DFT results

We ran r²SCAN+rVV10 on an O atom (in C10H18HfNO; bonded to C and Hf; accepting an H bond from O) of the adsorbed product of the step O-Hf(C5H5)(NMe2)2* + iPrOH → O-Hf(C5H5)(NMe2)(OiPr)* + HNMe2 (earlier: HfCp(NMe2)3 binds at O-H and loses NMe2 as HNMe2) on α-cristobalite SiO2(101) surface with 4.9 single silanol groups per nm² (adsorbate coverage of 0.61 per nm²) (remark: the product may have lower forms) and found that its internuclear distance of the oxygen-carbon bond is 1.43 Å, its internuclear distance of the oxygen-hafnium bond is 1.95 Å, its hydrogen-bond distance to the H of the donor O–H group is 1.75 Å and its vertical offset Δz from the highest non-H atom of the pre-adsorption surface is 1.7 Å.